Simulation summary

Within r2SCAN+U, MnSn(BO3)2 (R-3) is found to have an elastic constant (C11) of 323 GPa, an elastic constant (C12) of 118 GPa, an elastic constant (C13) of 95.0 GPa, an elastic constant (C33) of 182 GPa, an elastic constant (C44) of 56.7 GPa and an elastic constant (C14) of 18.2 GPa.
L12 Pt3Ga (Pm-3m) was studied in r2SCAN, where its bulk modulus equals 241 GPa.